DFT results

Within DFT (LDA), tetragonal Ca1 Mg4 Pd2 in P42/mnm is found to have a density of states within about 0.4 eV of the Fermi level of 0.431 states/eV per atom. Within SG4, the neutral point defect V(Cd) (site 1 of 5) in monoclinic Cd5 S3 Se3 Zn1 in Pm (24-atom cell, chemical potentials of the pure elements) is found to have a defect formation energy of 3.5 eV. Within DFT-PBEsol, the neutral point defect H(i) in orthorhombic Co1 Ni2 Rb2 S4 in Fmmm (36-site supercell) is found to have a density of states within about 0.4 eV of the Fermi level of 0.342 states/eV per atom, a spin polarisation near the Fermi level of -46.08 %, a net spin moment of the cell of 2.998 μB and a largest spin moment on one atom of 0.868 μB. Within r2SCAN+D3(BJ), Hf3ZrC2N2 in C2/m is found to have a density of states within about 0.4 eV of the Fermi level of 0.218 states/eV per atom. monoclinic Au1 Bi4 Pd1(0 1 0) surface in P21/c (3.4 Å thick layer) was studied in DFT-PBEsol, where its work function equals 4.6 eV. Within r2SCAN+SOC, the point defect Hf(Sc) in tetragonal Au2 Ir1 Sc1 in P4/mmm (substituted fraction x = 1/8) is found to have a density of states within about 0.4 eV of the Fermi level of 0.199 states/eV per atom. A thin (001)-oriented layer of Ga2 Ge4 La3 (ca. 8 Å thick, in the ordered crystal's own setting, outermost Ga sites occupied by Sn) was studied in HISS+SOC (remark: doubtful), where its work function equals 3.9 eV. The point defect S(N) in rhombohedral C4 Mo1 N1 Ti4 in R-3m (substituted fraction x = 1/4) was studied in DFT-PBEsol, where its substitution energy equals 2.3 eV. triclinic I1 Si2 Te2 in P-1 was studied in HSE06+D3, where its volume equals 37 Å³ per atom. A thin (111)-oriented layer of Ce1 O2 (roughly 9 Å in thickness, outermost O sites occupied by Se) was studied in MS0, where its electron affinity equals 6.4 eV. orthorhombic As1 Sc5 Se4(1 0 0) surface in Immm (5.7 Å thick layer) was studied in DFT-HSE06, where its calculated band gap equals 0.0 eV. A neutral H vacancy in BaHSI in P63mc (32-atom cell) was studied in PBE0 (remark: doubtful: differences from other cells or methods may come from unequal k-meshes, smearings or other settings), where its largest spin moment on one atom equals 0.513 μB. tetragonal Mg1 Ni2 Ta1(1 1 0) surface in P4/mmm (4.3 Å thick layer) was studied in DFT-r2SCAN, where its work function equals 4.2 eV. hexagonal Co5 Si3 in P63/mcm was studied in DFT-HSE06, where its density of states within about 0.4 eV of the Fermi level equals 0.189 states/eV per atom, its spin polarisation near the Fermi level equals -26.02 % and its largest spin moment on one atom equals 1.629 μB. Within DFT-r2SCAN, the point defect Re(Mn) (site 1 of 3) in rhombohedral Ga1 Mn1 in R-3m (substituted fraction x = 1/13) (remark: doubtful) is found to have a substitution energy of 0.3 eV. The neutral point defect V(Si) (site 2 of 2) in orthorhombic O8 Si3 Zr1 in Cmmm (24-atom cell, chemical potentials of the pure elements) was studied in SCAN (remark: doubtful: it includes the strain energy of another functional's geometry), where its defect formation energy equals 12.6 eV. α-Rb2Te was studied in DFT-r2SCAN, where its energy of formation equals -1.2 eV per atom. The neutral point defect V(Rb) in tetragonal B1 C4 N4 Rb1 in I41/a (40-site supercell) was studied in DFT-PBEsol, where its net spin moment of the cell equals 1 μB and its largest spin moment on one atom equals 0.029 μB. Within EV93, TiPt3S3Te5 in Cm is found to have a density of states within about 0.4 eV of the Fermi level of 0.244 states/eV per atom. Within DFT-r2SCAN, tetragonal Pt1 Rh4 in I4/m is found to have a lattice constant a of 6.053 Å, a lattice constant c of 3.828 Å, a density of 14.37 g/cm³, a mean distance to the nearest neighbour of 2.685 Å and a shortest distance between two atoms of 2.678 Å. Ba8Cu5AuZn2 in Fmm2 was studied in PET-OMAD-S (machine-learned potential) (remark: doubtful: it relaxed to a cell whose proportions differ from the given one's by over 8%), where its bulk modulus equals 22 GPa. Within DFT-HSE06, I substituting for Te (site 1 of 3) in Ta2Mo2Se5Te3 in P3m1 (1 in 9) (remark: doubtful: it includes the strain energy of another functional's geometry) is found to have a substitution energy of 0.0 eV. Within rVV10, a 2D slab of monoclinic Mo1 Re1 S3 Se1 in P2/m (2 ML) is found to have a density of states within about 0.2 eV of the Fermi level of 0.526 states/eV per atom. The point defect Ca(Eu) in cubic perovskite CsEuF3 (substituted fraction x = 1/8) was studied in DFT-HSE06 (remark: doubtful: it includes the strain energy of another functional's geometry), where its substitution energy equals -0.5 eV.